crystal, symmetry, method, ΔE(VB1–VB2) [eV]
Rb₂LiAsO₄, Cmc2₁, DFT-r2SCAN, 0.00
KMgCoH6, P312, DFT-r2SCAN, 0.01